At the r2SCAN+U level, trigonal NaPbMoF6 [P-31c] shows an average Na Bader charge of 0.90 e, an average Pb Bader charge of 1.66 e, an average Mo Bader charge of 2.16 e and an average F Bader charge of -0.79 e. At the r²SCAN level, rhombohedral Sc8CO3S3 [R-3m] shows an average Sc Bader charge of 1.51 e, an average C Bader charge of -2.30 e, an average O Bader charge of -1.59 e and an average S Bader charge of -1.60 e.